Calculated properties

| crystal | symmetry | measured | functional | remark | result |
|---|---|---|---|---|---|
| CuRu3 | R-3m | - | revPBE | - | electronic density of states near the Fermi level (within about 0.2 eV) 0.893 states/eV per atom |
| MgFeTe2 | P-4m2 | - | MACE-MPA-0 (machine-learned potential) | not the ground state | lowest Γ-point phonon frequency excluding acoustic modes (imaginary reported as negative) 55.28 cm⁻¹ |
| Mg3P2 | P-3m1 | Mg3P2 (Ia-3): band gap = 1.6 eV (approximate value) | HSE06 | - | calculated bandgap 1.84 eV |
| RbFeGaF6 | Imma | - | r2SCAN | - | magnetic moment per atom 0.00 μB per atom |